Sc2AlBN4 in Pm, in the Ga2AlBN4 lattice by MS2 => electron effective mass 0.99 m_0
Al8Te3Se3S2 in Pm by PBE+D3(BJ) => electron effective mass 0.56 m_0
CaTi2GeO6 in Fm-3m by optB88-vdW => electron effective mass 0.57 m_0
wurtzite boron nitride, -2.4% uniaxial deformation along [1-100] by GLLB-SC => electron effective mass 0.43 m_0
SnGeSi2O8 in P3, at 6 GPa by GGA-PBEsol => electron effective mass 0.51 m_0
brownmillerite Sr2In2O5, uniaxial strain ∥ [100]: +1.6%, transverse dimensions constant by r²SCAN => electron effective mass 0.31 m_0
potassium tantalate in Pm-3m, biaxial ε∥ = -3.6%, (001) plane by DFT-LDA => electron effective mass 0.36 m_0 [expt.: unstrained KTaO3 (perovskite, Pm-3m): electron mass 0.8 m_e (density-of-states, Seebeck coefficient)]
SnHf3O8 in P3m1, -2% biaxial strain in the (10-10) plane by GGA-PBE => electron effective mass 1.02 m_0
cubic perovskite potassium lead tribromide by GGA-PBEsol => electron effective mass 0.19 m_0
Y2Si2O7 in P21/m, +1% uniaxial strain along [100] by GGA-PBEsol => electron effective mass 0.48 m_0
PbZnTe2 in R3m by r²SCAN => electron effective mass 0.41 m_0
SrCaHfTiO6 in F-43m, in the SrCaHfZrO6 lattice by GGA-PBEsol => electron effective mass 0.67 m_0